First-principles data

Within HSE06 fit to orders, Monte Carlo, NiFe2TaO6 [P1] is found to have a Curie temperature by the fit to orders in HSE06 of 117 K.

triclinic C28H2O2N28S12 [P-1, no. 2] was studied in HSE06+D3, where its volume equals 14 Å³ per atom.

monoclinic SrScSiBO6 [P2_1/c, no. 14] was studied in DFT (r2SCAN), where its formation energy equals -3.2 eV per atom.

Within the learned potential PET-OMATPES, at its own relaxed structure and not DFT's, triclinic W2FePd [P-1, no. 2] is found to have a volume in a learned potential, at its own relaxed structure of 14.86 Å³ per atom, a formation energy in a learned potential, at its own relaxed structures of -0.028 eV per atom and an energy above rivals in a learned potential, at its own relaxed structures of 36 meV per atom.

Within PBEsol+DMFT at 600 K with a fixed double counting, paramagnetic, Fe3Al4Ge [P4/nmm] (double counting: fixed, bands: pbesol, kelvin: 600) is found to have a paramagnet's gap by DMFT of 0.0 eV, a mass enhancement by DMFT of 1.56, an electronic heat capacity coefficient γ by DMFT, per formula unit of 9.9 mJ/(mol K²), a paramagnet's largest lasting local moment along one axis by DMFT of 0.33 μB and a largest instantaneous local moment along one axis by DMFT of 1.66 μB.

rhombohedral KLi3Ti2F12 [R-3, no. 148] was studied in DFT (r2SCAN), where its density equals 1.26 g/cm³ and its cohesive energy equals 4.83 eV/atom.

Within r2SCAN, harmonic, cubic Ti2ReIr [Fm-3m, no. 225] is found to have a lowest optical phonon at Γ (negative if imaginary) by r2SCAN of 180 cm⁻¹, a highest phonon at Γ without the LO shift by r2SCAN of 299 cm⁻¹, a lowest phonon among the waves that double the cell (negative if imaginary) by r2SCAN of 129 cm⁻¹, a most imaginary phonon (negative, or 0 if there is none) by r2SCAN of 0 cm⁻¹, a top of the phonon spectrum by r2SCAN of 395 cm⁻¹ and a mean phonon frequency by r2SCAN of 209 cm⁻¹.

Within r2SCAN+DMFT at 600 K with a fixed double counting, paramagnetic, hexagonal Zr2Mn3Ga [P6_3/mmc, no. 194] (double counting: fixed, bands: r2scan, kelvin: 600) is found to have a paramagnet's gap by DMFT of 0.0 eV, a lasting local moment by DMFT of 1.58 μB and an instantaneous local moment by DMFT of 2.59 μB.

rhombohedral Mn3PdF8 [R-3, no. 148] (transition: Curie) was studied in HSE06 fit to orders, where its Curie-Weiss temperature by the fit to orders in HSE06 equals -133 K.

Within DFT (r2SCAN), monoclinic CeVO4 [P2_1/c, no. 14] (remark: the magnetic order is undecided) is found to have a magnetic moment of 0.2 μB per atom.

orthorhombic MoMn4OsZn2C [Pmmm, no. 47] was studied in revTPSS, where its volume equals 12 Å³ per atom.

rhombohedral Li7O3 [R-3m, no. 166] was studied in DFT (r2SCAN) (remark: the magnetic order is undecided), where its largest atomic moment equals 0.14 μB, its magnetisation equals 0.12 T and its size of the spin polarisation at Fermi level equals 52 %.

Within r2SCAN+rVV10, orthorhombic GaCrGeS5 [Pnma, no. 62] (remark: the magnetic order is undecided) is found to have a magnetic moment of 0.4 μB per atom.

Within DFT (r2SCAN), orthorhombic LaNb8O14 [Pbam, no. 55] is found to have a bulk modulus of 202 GPa.

Within HSE06+D3, monoclinic BiGa2O5 [Pc, no. 7] is found to have a magnetic moment of 0.0 μB per atom.

Within DFT (r2SCAN), orthorhombic Zr4O [Cmce, no. 64] is found to have a shear modulus of 58 GPa and a Young's modulus of 151 GPa.

CaNb6Ga [Cmcm] was studied in DFT (r2SCAN), where its volume equals 20 Å³ per atom.

Within DFT (r2SCAN), Zr2PtGe [P21/m] is found to have a volume of 19 Å³ per atom.

Within DFT (r2SCAN), the hexagonal FeCo3Ni2 (11-20) surface [P-62m, no. 189] is found to have a surface energy of 2.3 J/m².

hexagonal Sr2GeO3 [P6_3, no. 173] was studied in DFT (r2SCAN), where its density equals 4.92 g/cm³, its energy above competing phases equals 131 meV/atom and its cohesive energy equals 5.13 eV/atom.

Within r2SCAN+rVV10, triclinic SiSe [P-1, no. 2] is found to have a density of 3.58 g/cm³, an energy above competing phases of 27 meV/atom and a cohesive energy of 4.11 eV/atom.

the tetragonal Mn2Be (103) surface [I4/mcm, no. 140] was studied in DFT (r2SCAN), where its work function equals 4.0 eV.

Within DFT (r2SCAN), trigonal MoO [P-3m1, no. 164] (nonmagnetic calculation) is found to have a density of 7.19 g/cm³, a cohesive energy of 5.61 eV/atom and a states at Fermi level of 0.213 per eV per atom.

Within DFT (r2SCAN), BaSiBi [P1] is found to have a formation energy of -0.6 eV per atom.